{"compound": "InSb", "space_group": "F-43m", "system": "under uniaxial tension along [100], all other stress components relaxed", "method": "r²SCAN", "bond distance r_In–Sb (bond with the largest elongation, ε_tensile = 27.5%) [Å]": 3.007, "bond distance r_In–Sb (bond with the largest elongation, ε_tensile = 30%) [Å]": 3.023, "bond distance r_In–Sb (bond with the largest elongation, ε_tensile = 32.5%) [Å]": 3.037}